Task: estimate the ωB97M-V/SMD//B3LYP-D4 result for the rupture of the Si–N linkage upon H2PO4⁻ attack on Si(NHSiH3)(OH)2–NHSiH3 (a molecular model of silicon nitride) in aqueous media (3 extra explicit H2O, [etchant] = 1 M, associative pathway) (remark: this method missed its lab check; ωB97M-V's Si-N barriers are far below those from measured etch rates).
Answer: Gibbs free energy barrier at 25 °C (largest rise from the reactants or any preceding minimum) 55.9 kJ mol⁻¹, log10 of the Eyring rate constant per bond (s⁻¹) at 25 °C and 1 M etchant 3.0 and log_10 of the second-order transition-state theory rate constant per bond in M⁻¹ s⁻¹ (25 °C, dilute limit) 3.0

Q: What does r2SCAN-D4/SMD//B3LYP-D4 give for OH⁻-induced splitting of Ge(SiH3)(OH)2-SiH3 (SiGe model cluster) at its Ge–Si bond under aqueous conditions (2 additional explicit H₂O, etchant at 1 mol L⁻¹, alternative pathway (associative) rather than the lowest found) (remark: this method missed its lab check; ωB97M-V's barriers for Ge and SiGe are far above those from measured etch rates)?
A: The Gibbs free energy barrier at 25 °C (largest rise from the reactants or any preceding minimum) is 56.3 kJ mol⁻¹.

Q: What does DLPNO-CCSD(T)/CBS//B3LYP-D4 plus ωB97M-V/SMD solvation give for the aqueous Si-Si bond oxidation reaction SiH(SiH3)2-SiH3 + H2O2 (cluster model of silicon) (extra explicit H2O: 2, etchant: 1 M, path: alternative to the lowest found, mechanism: one-step oxidation) (remark: this method missed its lab check)?
A: The Gibbs free energy barrier at 25 °C (largest rise from the reactants or any preceding minimum) is 139.1 kJ mol⁻¹.

Q: What does ωB97M-V/C-PCM//B3LYP-D4 give for the attack of HF(aq) that breaks the Si–N bond of Si(OH)3-NHSi(NH2)3 (a cluster representing silicon nitride) (3 extra explicit H2O, [etchant] = 1 M, associative pathway) (remark: this method missed its lab check; ωB97M-V's Si-N barriers are far below those from measured etch rates)?
A: The Gibbs free energy barrier at 25 °C (largest rise from the reactants or any preceding minimum) is 43.2 kJ mol⁻¹ and the log10 of the Eyring rate constant per bond (s⁻¹) at 25 °C and 1 M etchant is 5.2.

Q: What does PBE0-D3(BJ)/SMD//B3LYP-D4 give for Sn-O bond breaking in Sn(OH)3-OSn(OH)2CH3 by aqueous OH⁻, as a cluster model of a tin-oxo resist (3 extra explicit H2O, [etchant] = 1 M, hydrolysis pathway) (remark: this method missed its lab check; the metal has fewer neighbors than in many solids, so may react far more easily than its film; the metal may hold too few waters; ωB97M-V's barriers on metals are below measured ones; forms with a further bridge, which can be much lower, were left out)?
A: The Gibbs free energy barrier at 25 °C (largest rise from the reactants or any preceding minimum) is 32.9 kJ mol⁻¹ and the log10 of the Eyring rate constant per bond (s⁻¹) at 25 °C and 1 M etchant is 7.0.

Q: What does ωB97M-V/SMD//B3LYP-D4 give for the breaking of the Sc-N bond in a cluster model of ScN, ScCl2(H2O)-NHSc(OH)2(H2O), on reaction with HF in the aqueous phase (extra explicit waters: 3, etchant: 1 M, path: new group binds to the metal first) (remark: this method missed its lab check; the metal has fewer neighbors than in many solids, so may react far more easily than its film; the metal may hold too few waters; ωB97M-V's barriers on metals are below measured ones; forms with a further bridge, which can be much lower, were left out)?
A: The Gibbs free energy barrier at 25 °C (largest rise from the reactants or any preceding minimum) is 71.9 kJ mol⁻¹ and the log10 of the Eyring rate constant per bond (s⁻¹) at 25 °C and 1 M etchant is 0.2.

Task: estimate the ωB97M-V/C-PCM//B3LYP-D4 result for HF2⁻-induced splitting of Si(OH)2F-OSi(OH)3 (SiO2 model cluster) at its Si–O bond under aqueous conditions (6 additional explicit H₂O, etchant at 1 mol L⁻¹, alternative pathway (associative) rather than the lowest found) (remark: this method missed its lab check).
Answer: Gibbs free energy barrier at 25 °C (largest rise from the reactants or any preceding minimum) 37.2 kJ mol⁻¹

Q: What does ωB97M-V/C-PCM//B3LYP-D4 give for the breaking of the Si-N bond in a cluster model of SiCN, SiF3-N(CH3)SiH3, on reaction with H3PO4 in the aqueous phase (3 additional explicit H₂O, etchant at 1 mol L⁻¹, alternative pathway (associative) rather than the lowest found) (remark: this method missed its lab check; rough, as a constrained structure stands in for a saddle; ωB97M-V's Si-N barriers are far below those from measured etch rates)?
A: The Gibbs free energy barrier at 25 °C (largest rise from the reactants or any preceding minimum) is 50.8 kJ mol⁻¹.